DFT results

| compound | space group | theory | remark | bulk over shear modulus | longitudinal sound speed [km/s] | transverse sound speed [km/s] | mean sound speed [km/s] | Debye temperature [K] | minimum lattice thermal conductivity [W/(m K)] |
|---|---|---|---|---|---|---|---|---|---|
| tetragonal Sr2MgPd3As4 | P-4m2, No. 115 | r2SCAN meta-GGA | metallic, and in good metals electrons carry most of the heat | 2.61 | 4.36 | 2.19 | 2.46 | 267 | 0.65 |
| C9H12O8Zn | P-1 | r2SCAN+rVV10 | - | 2.72 | 4.21 | 2.09 | 2.35 | 336 | 1.1 |
| CuNiO2 | C2/m | r2SCAN+U | - | 2.54 | 6.38 | 3.24 | 3.63 | 508 | 1.6 |
| Ag2ZnSnS4 | I-42m | r2SCAN meta-GGA | - | 3.43 | 4.24 | 1.94 | 2.19 | 229 | 0.56 |
| Sc4Ru5In | P4/mmm | r2SCAN meta-GGA | metallic, and in good metals electrons carry most of the heat | 2.34 | 5.51 | 2.87 | 3.22 | 377 | 0.97 |
| tetragonal TiNi4Al3 | P4/mmm, No. 123 | r2SCAN meta-GGA | metallic, and in good metals electrons carry most of the heat | 2.16 | 6.80 | 3.63 | 4.06 | 526 | 1.5 |
| Ti3Rh2Au3 | P-62m | r2SCAN meta-GGA | metallic, and in good metals electrons carry most of the heat | 2.62 | 4.65 | 2.34 | 2.62 | 309 | 0.81 |
| tetragonal ZrTa4Mn5 | P4/mmm, No. 123 | r2SCAN meta-GGA | metallic, and in good metals electrons carry most of the heat | 2.05 | 5.51 | 2.99 | 3.34 | 408 | 1.1 |
| tetragonal Rh2CrSi | I4/mmm, No. 139 | r2SCAN meta-GGA | metallic, and in good metals electrons carry most of the heat | 2.46 | 6.27 | 3.22 | 3.61 | 456 | 1.3 |
| orthorhombic Sr2Ni3Si2 | Pmma, No. 51 | r2SCAN meta-GGA | metallic, and in good metals electrons carry most of the heat | 2.01 | 5.00 | 2.73 | 3.05 | 340 | 0.82 |
| tetragonal SrZnPF | P4/nmm, No. 129 | r2SCAN meta-GGA | - | 1.71 | 5.01 | 2.87 | 3.19 | 361 | 0.87 |
| monoclinic Sc3Bi2Te | C2/m, No. 12 | r2SCAN+rVV10 | metallic, and in good metals electrons carry most of the heat | 1.68 | 4.08 | 2.35 | 2.61 | 261 | 0.55 |